First-principles data

crystal	symmetry	system	method	remark	isotropic ²⁹Si hyperfine coupling a [MHz]	axial ²⁹Si hyperfine coupling b (A∥ = a + 2b) [MHz]
diamond cubic Si	Fd-3m	Ta on Si's site, charge 0, spin 1/2, about D2d symmetry, nucleus: Si with 4 Si at 2.35 to 2.36 Å, 7.71 Å from the atom with the most spin, mean of 8 alike	DD-PBE0 on HSE06 geometries	the isotropic part lacks core polarization	-2.28	0.09